Calculations on the Cl1 I2 Zn1 (20-1) surface (space group C2, #5) with r2SCAN yield a surface energy of 0.2 J/m².
Calculations on the Hf1 O4 Sr2 (100) surface (space group Pbca, #61) with r2SCAN yield a surface energy of 1.1 J/m².
Calculations on the Mo1 S2 Se2 W1 (11-28) surface (space group P-6m2, #187) with r2SCAN+rVV10 yield a surface energy of 1.1 J/m².
Calculations on the Ge2 In1 Tb2 (110) surface (space group P4/mbm, #127) with r2SCAN yield a surface energy of 1.0 J/m².
With r2SCAN+rVV10, we obtain for the As1 Cs2 Rb1 Te3 (11-1) surface (space group C2/c, #15) a surface energy of 0.3 J/m².
Calculations on the Ca1 O3 Ti1 (10-14) surface (space group R-3c, #167) with r2SCAN yield a surface energy of 1.2 J/m².
Calculations on the AlB2-type MgB<sub>2</sub> (10-11) surface with r2SCAN yield a surface energy of 1.9 J/m².
Calculations on the N1 O3 Ta1 Ti1 (111) surface (space group P2<sub>1</sub>2<sub>1</sub>2<sub>1</sub>, #19) with r2SCAN yield a surface energy of 1.4 J/m².
Calculations on the Br3 Re1 (12-32) surface (space group R-3m, #166) with r2SCAN yield a surface energy of 0.0 J/m².
With r2SCAN, we obtain for the N1 O1 Sc3 (11-23) surface (space group R-3, #148) a surface energy of 1.2 J/m².
Calculations on the (11-21) surface of Cs2Au6Br (space group P-3) with r2SCAN+rVV10 yield a surface energy of 0.6 J/m².
With r2SCAN, we obtain for the Mg2 O3 V1 (10-13) surface (space group P-3m1, #164) (remark: may be polar) a surface energy of 1.6 J/m².
Calculations on the Ge8 O2 Sr1 (11-21) surface (space group P-3m1, #164) with r2SCAN yield a surface energy of 1.0 J/m².
Calculations on the Be1 S4 Sc2 (100) surface (space group Fd-3m, #227) with r2SCAN yield a surface energy of 0.7 J/m².
With r2SCAN, we obtain for the Be2 Cu1 (110) surface (space group Fd-3m, #227) a surface energy of 2.4 J/m².
With r2SCAN, we obtain for the S5 Sc4 Si1 Zr2 (10-1) surface (space group C2/m, #12) a surface energy of 0.8 J/m².
With r2SCAN, we obtain for the O11 Sr1 Ta4 (11-22) surface (space group P6<sub>3</sub>22, #182) a surface energy of 1.3 J/m².
With r2SCAN, we obtain for the Bi2 Rh3 (10-11) surface (space group R-3m, #166) a surface energy of 0.9 J/m².
With r2SCAN, we obtain for the (210) surface of Ca3SbO (space group Pm-3m) a surface energy of 0.3 J/m².
With r2SCAN+rVV10, we obtain for the Mg1 S1 Se1 (01-12) surface (space group R3m, #160) a surface energy of 0.4 J/m².
With r2SCAN, we obtain for the Ga2 Ge1 Mg1 N4 (110) surface (space group Pmn2<sub>1</sub>, #31) a surface energy of 1.7 J/m².
With r2SCAN, we obtain for the Al1 As1 Ge2 O8 (130) surface (space group Immm, #71) a surface energy of 1.4 J/m².
With r2SCAN, we obtain for the (100) surface of Ba4SrO4 (space group I4/m) a surface energy of 0.3 J/m².
Calculations on the (01-1) surface of Y5Th3B20 (space group P1) with r2SCAN yield a surface energy of 1.9 J/m².
With r2SCAN+rVV10, we obtain for the (10-11) surface of Tl3SbS3 (space group R3m) a surface energy of 0.3 J/m².
Calculations on the Cs2 Ge1 Mg1 Te4 (11-1) surface (space group C2/c, #15) with r2SCAN+rVV10 yield a surface energy of 0.3 J/m².
Calculations on the Be3 Mg1 Te4 (102) surface (space group I-42m, #121) with r2SCAN yield a surface energy of 0.4 J/m².
With r2SCAN, we obtain for the Cu1 S2 Zn1 (11-20) surface (space group P3m1, #156) a surface energy of 0.5 J/m².
Calculations on the (001) surface of Y4GaSe3 (space group I4/mmm) with r2SCAN yield a surface energy of 0.7 J/m².
Calculations on the Mg2 N2 Sr1 (0001) surface (space group P6<sub>3</sub>/mmc, #194) with r2SCAN yield a surface energy of 1.0 J/m².
Calculations on the O2 Zr3 (10-10) surface (space group R-3c, #167) with r2SCAN yield a surface energy of 1.9 J/m².
Calculations on the Cu2 Si1 Sr1 (10-17) surface (space group R-3m, #166) with r2SCAN yield a surface energy of 1.0 J/m².